Ge4SSeTe2, sheet
functional: DFT-LDA
ionization potential: 4.32 eV

Bi2Te3 (bismuth(III) telluride), atomically thin sheet
functional: PBE+D3(BJ)
ionization potential: 5.39 eV

BiSnSbTe4, atomically thin sheet, +2% equibiaxial in-plane strain
functional: GGA-PBE
ionization potential: 5.06 eV

AlSe, sheet
functional: r2SCAN meta-GGA
ionization potential: 5.32 eV

Ge2SbScSe5, sheet, -2% biaxial strain in its plane
functional: HSE06 hybrid DFT
remark: doubtful
ionization potential: 4.57 eV

BiSbSeTe2, atomically thin sheet
functional: GGA-PBE
ionization potential: 5.20 eV

Sb2S3 (antimony(III) sulfide), atomically thin sheet
functional: DFT-LDA
ionization potential: 5.48 eV

GeBi2Te4, atomically thin sheet
functional: WC
remark: doubtful
ionization potential: 4.65 eV

MoSeTe, atomically thin sheet
functional: HSE06@PBE
ionization potential: 5.10 eV

GeTe (germanium monotelluride), atomically thin sheet, +1% equibiaxial in-plane strain
functional: HSE06@PBE
ionization potential: 4.53 eV

Ga2In2Se3Te, atomically thin sheet
functional: r2SCAN meta-GGA
remark: doubtful
ionization potential: 5.48 eV

ScBi2SbTe6, atomically thin sheet
functional: HSE03
remark: doubtful
ionization potential: 5.23 eV

Mo3WS8, atomically thin sheet, ε_xx = +4.5%, other strain components zero, x ∥ shortest lattice vector
functional: GGA-PBEsol
ionization potential: 5.83 eV

PtO2 (platinum(IV) oxide), atomically thin sheet, -0.8% equibiaxial in-plane strain
functional: PW91
ionization potential: 7.24 eV

Ga2SeS, atomically thin sheet, +2% equibiaxial in-plane strain
functional: GGA-PBEsol
remark: doubtful
ionization potential: 6.12 eV

Sn2Ge2Se5S3, atomically thin sheet, +2.4% equibiaxial in-plane strain
functional: GGA-PBEsol
remark: doubtful
ionization potential: 6.23 eV